Calculated properties

formula, space group, case, theory, result
RbCa₃ZnPAs₂, No. 25, -, DFT-HSE06, computed E_g^dir 0.822 eV; hole conductivity effective mass (directional harmonic mean) 0.802 m0
Lu2NbBiO8, C2, -, DFT-HSE06, computed E_g^dir 3.206 eV
Na₃WO₃F₃, No. 146, +2.4% [0001] uniaxial strain, DD-PBE0, computed E_g^dir 8.762 eV
Cu₂GaBTe₄, No. 82, +0.5% [100] uniaxial strain, DFT-PBEsol, computed E_g^dir 0.927 eV